Calculated properties

HSE06@PBE gives a (100) slab of ordered Sn$_{0.5}$Si$_{0.5}$O$_{2}$ (P-42$_{1}$m, no. 113) (8.9-Å-thick slab) a calculated band gap of 3.67 eV.
r²SCAN+rVV10 predicts that BiSbTe$_{3}$ (C2/m, no. 12) has a calculated band gap of 0.16 eV.
r²SCAN+rVV10 predicts that a sheet of ordered GaSe$_{0.5}$S$_{0.5}$ (R3m, no. 160) (2 monolayers) has a calculated band gap of 2.07 eV.
LDA predicts that the (010) surface of In3AlGaN2As3 (Cm) (7.8 Å film) has a calculated band gap of 0.66 eV.